First-principles data

an N vacancy near the interface of pseudomorphic Al0.25Ga0.75N on GaN(0001) (6.1 Å into the Al0.25Ga0.75N from interface 1, the Ga face, (0001), of GaN against Al0.25Ga0.75N, at a site bonded to 1 Al + 3 Ga) was studied in HSE06 (remark: one site in one model; shallow levels aren't counted), where its lowest-energy charge state with the Fermi level at the GaN valence band edge equals 3 e and its thermodynamically stable charge state at EF = E_CBM in GaN equals 0.00 e.

Within TASK, interstitial H near the interface of Si3N4 on the polar faces of GaN (5.4 Å into the GaN from interface 2, the N face, (000-1), of GaN against Si3N4, bonded to 1 Ga + 1 N at charge +1, bonded to 3 Ga at charge -1) (remark: one site in one model; shallow levels aren't counted) is found to have a lowest-energy charge state with the Fermi level at the GaN valence band edge of 1 e and a thermodynamically stable charge state at EF = E_CBM in GaN of -1 e.

Within TASK, a Ga vacancy near the interface of Al2O3 on GaN(0001) (6.1-Å depth in GaN relative to interface 1, (0001) (Ga-polar) GaN face adjoining Al2O3, bonded to 4 N atoms) (remark: one site in one model; shallow levels aren't counted; the defect moves or rebonds away from this site) is found to have a lowest-energy charge state with the Fermi level at the GaN valence band edge of 3 e and a thermodynamically stable charge state at EF = E_CBM in GaN of -3 e.

a Ga dangling bond (backed by three N) with Si in place of the Ga near the interface of SiO2 on the polar faces of GaN (in the GaN, 0.7 Å away from interface 1 with SiO2, gallium face (0001)) was studied in r2SCAN (remark: one site in one model; shallow levels aren't counted), where its lowest-energy charge state with the Fermi level at the GaN valence band edge equals 2 e and its thermodynamically stable charge state at EF = E_CBM in GaN equals 0.00 e.